rev-vdW-DF2 run on adsorbed molybdenum cluster of 4 atoms on clean monoclinic HfO2(-111), unreacted with the surface (remark: the same calculation in r2SCAN+rVV10 missed its lab check) finished: energy of the heaped or upright form less the flat-lying form = -0.01 eV
PBE0-D3(BJ)/SMD//B3LYP-D4 run on HF-mediated Ga–P bond scission in the GaP model cluster Ga(OH)2(H2O)-PH2 in water, 4 additional explicit waters, etchant concentration 1 mol/L, via initial coordination of the entering group to the metal (remark: this method missed its lab check; the change with temperature is unreliable; the metal has fewer neighbors than in many solids, so may react far more easily than its film; the metal may hold too few waters; ωB97M-V's barriers on metals are below measured ones) finished: log10 of the per-bond transition state theory rate in s⁻¹ at 80 °C in 1 M etchant = 2.0
r2SCAN+rVV10 run on Ge(100)-2×1 with both atoms of every dimer capped by a single H, reaction Ge-H* + MoO2Cl2 → Ge-Cl* + MoHO2Cl (ligand's swap with surface hydrogen), 1.28 nm² surface cell finished: product-state bond length of the newly formed Ge–Cl bond = 2.19 angstrom
ωB97X-D3(BJ) run on gaseous pyrrolidine finished: carbon–hydrogen bond length = 1.102 angstrom, d(C–C) = 1.549 angstrom, carbon–nitrogen bond length = 1.467 angstrom, nitrogen–hydrogen bond length = 1.015 angstrom
a collision-limit estimate on ωB97M(2)//PBE0-D3(BJ) run on gas-phase reaction TaCl2(OH)3 → TaCl(OH)3 + Cl (remark: not checked against measurements) finished: maximum possible log10 k∞ at 200 °C, k∞ in s⁻¹ = -28.7, maximum possible log10 k∞ at 300 °C, k∞ in s⁻¹ = -20.6, maximum possible log10 k∞ at 400 °C, k∞ in s⁻¹ = -14.9
DFT-r2SCAN run on bixbyite In2O3 (Ia-3), S on O's site, net spin 0 μB at charge +6 and 1 μB at charge +5 (remark: it has rearranged away from the named sites; the same atoms are lower as another defect; one charge is never the lowest (negative U); an unsure charge correction; one vibration describes it poorly; from an extrapolated curve; such barriers missed their lab check, and real ones can be far lower) finished: Marcus-theory energy barrier to electron capture, initial charge +6 = 0.15 eV
LAK on r2SCAN geometries run on amorphous InGaZnO4 (cooled at 270 K/ps), Ga atom (bonded to 4 O; 2.84 Å from the defect) at an O vacancy holding two H (charge 0; as two H on metals; the missing O was bonded to 2 In and 1 Ga; nearest metals Ga at 1.8 Å, In at 2.3 Å, Zn at 2.8 Å, In at 2.9 Å and Zn at 3.5 Å) (remark: such values missed their lab check; a learned potential made the glass; includes a lasting rearrangement of the glass) finished: C_Q(⁷¹Ga) = 17.2 MHz
r2SCAN molecular dynamics run on Si(100)-(2×1), with one H on each dimer atom, then modified (H replaced by Cl: 0.8 per nm²), recoil ejection of SiCl from the surface, kick along the outward normal to the group SiCl as a whole, which has 3 Si-Si bonds to the surface and whose Si lies 1.94 Å below the highest atom, 1.18 nm² cell at 0 K, one trajectory after a recoil of 9.692 eV finished: outward z-displacement of SiCl at time 9.64 fs = 0.51 angstrom, outward z-displacement of SiCl at time 20.01 fs = 1.02 angstrom, outward z-displacement of SiCl at time 33.35 fs = 1.55 angstrom, outward z-displacement of SiCl at time 48.57 fs = 2.05 angstrom, outward z-displacement of SiCl at time 66.17 fs = 2.52 angstrom, outward z-displacement of SiCl at time 88.17 fs = 3.02 angstrom
B2GP-PLYP-D3(BJ)//ωB97X-D3(BJ) run on electron-induced dipolar dissociation of gaseous NiCl(NH2) into Cl⁻ and Ni(NH2)⁺ (remark: not checked against measurements) finished: thermodynamic threshold energy at 0 K = 7.80 eV
PBE0-D3(BJ)//ωB97X-D3(BJ) run on gas-phase ion-pair formation e⁻ + SiH(OMe)2 → Si(OMe)2⁺ + H⁻ + e⁻ (remark: not checked against measurements) finished: thermodynamic threshold energy at 0 K = 9.62 eV
CCSD(T)//ωB97X-D3(BJ) run on gas-phase dissociative attachment (e + B(SH) → SH + B⁻) (remark: not checked against measurements) finished: thermodynamic threshold energy at 0 K = 3.82 eV
RPBE-D3//r2SCAN+rVV10 run on SiHMe3 adsorbed on AlN(0001), with NH2 on three in four of the top Al atoms and NH3 on the rest, adsorbed as the whole molecule, 1.00 per square nanometre (remark: not checked against measurements; the slab has an unscreened polarization field) finished: E_ads (negative for stable adsorption) = -0.40 eV
r2SCAN+rVV10 run on a-SiO2 (1 OH per 6 Si, Si36O75H6 supercell), reaction Si-O + HCl → Si-Cl + H-O of one molecule with one Si-O bond, prior to gas exposure, at one typical 1.6 Å bond between the Si to be attacked (bound to 4 O) and the leaving O (bound to 2 Si, bond angle 150°) (remark: the glass is a bond-switching model) finished: Bader charge on Si at the site of attack = 3.27 e, QTAIM charge of the leaving O atom = -1.64 e
B2GP-PLYP-D3(BJ)//ωB97X-D3(BJ) run on dissociative attachment process e + GeFI2 → I⁻ + GeFI in the gas phase (remark: not checked against measurements) finished: thermodynamic threshold energy at 0 K = -2.02 eV
PBE0-D3(BJ)//ωB97X-D3(BJ) run on gas-phase negative ion formation via e⁻ + CF3CHFCHF2 → CHF2CFCF3⁻ + H, parent molecule: 1,1,1,2,3,3-hexafluoropropane (remark: not checked against measurements) finished: thermodynamic threshold energy at 0 K = 1.95 eV
B2GP-PLYP-D3(BJ)//ωB97X-D3(BJ) run on dissociative electron attachment to gas-phase IrBr(CO) producing IrBr⁻ and CO (remark: not checked against measurements; a ground state's spin is unsure) finished: thermodynamic threshold energy at 0 K = 0.73 eV